Simulation summary

[PET-OMat-S (machine-learned potential)] CdInAsTe in R3m: lowest optical phonon frequency at Γ (imaginary shown as negative) = 29.98 cm-1
[DFT (r2SCAN)] K2SrSnTe4 in I-42m: theoretical minimum vertical band gap = 1.288 eV
[GFN1-xTB (tight binding)] Bi3AlSe6 in R3m (remark: without LO-TO splitting): highest Γ-point phonon frequency = 277 cm-1
[hybrid DFT (HSE06)] BaPd2Sb in R-3m: lowest optical phonon frequency at Γ (imaginary shown as negative) = 49.35 cm-1